DFT results

r2SCAN on r2SCAN+rVV10 geometries predicts that a surface Ru atom (bonded to 9 Ru, and to S of the adsorbate; level with the adsorbate-free surface's top heavy atom; one of 2 alike) beside intact adsorbed HexSH on adsorbate-free Ru(0001) (coverage 0.99 per nm²) (remark: at best metastable, as a reacted form is lower) has a Bader effective charge of ruthenium in the ground state of 0.01 e and a Bader charge on core-ionised Ru, counting the hole's positive charge of -0.27 e.